DFT results

| crystal | space group | case | functional | resistivity at 300 K [μΩ cm] |
|---|---|---|---|---|
| ZrNbSiC | P63mc, #186 | - | DFT (PBEsol) | 26.6 |
| SrZnPdGe2 | I-4m2 | - | DFT (PBEsol) | 19.6 |
| V3Ag4 | P6/mmm | on the lattice of V3Pd4 | DFT (PBEsol) | 40.3 |
| Sr2NiZnN | P4/mmm, #123 | - | DFT (PBEsol) | 17.0 |
| ScTa2Ru3 | P4/mmm, #123 | - | DFT (PBEsol) | 49.6 |
| Hf2TaCN | R3m | on the lattice of Hf2ZrCN | r2SCAN meta-GGA | 36.2 |
| NbV2Au3 | P4/mmm, #123 | on the lattice of NbV2Rh3 | DFT (PBEsol) | 16.7 |
| Mo5Sn | Cmmm, #65 | - | DFT (PBEsol) | 35.3 |